Computed values

At the PBE level, Zr2CH2 [P-3m1] shows a volume of 10.7 Å³/atom.
According to r2SCAN, Na2CdS2 [Iba2] has a volume of 24.0 Å³/atom.
According to r2SCAN, O3-LiMoO2 has a volume of 8.9 Å³/atom.
At the PBE level, Na3U2Sb3 [P63/mcm] shows a volume of 28.9 Å³/atom.